compound; space group; system; method; lowest optical phonon frequency at Γ (imaginary shown as negative) [1/cm]
cubic Mg2Si; -; -; PET-OMat-S (machine-learned potential); 257.0
CuTlSe2; P-4m2; -; DFT (PBEsol); 42.42
CdHgSSe; #156; -; DFT (r2SCAN); 26.86
TaNb2C; #65; -; PET-OMat-S (machine-learned potential); 85.72
C10H4Cl5NO2S; #2; -2% axial strain in the [001] direction; rVV10; 35.62
HgInAsS; #160; -; DFT (PBEsol); 27.98
TaNbP2; #156; -; PET-MAD-S 1.6 (machine-learned potential); -71.01
La3Cu4Al4; I-43m; -; SevenNet-l3i5 (machine-learned potential); 64.10
C3H6N2S; #14; P = 0.5 GPa; HSE06+D3(BJ); 18.27
TaNb2CrN4; #160; -; PET-OMat-S (machine-learned potential); 84.83
SrNa2S2; #164; -; PET-OMAD-S (machine-learned potential); 122.0
PbBi2HfO6; #146; -; MACE-MPA-0 (machine-learned potential); 59.41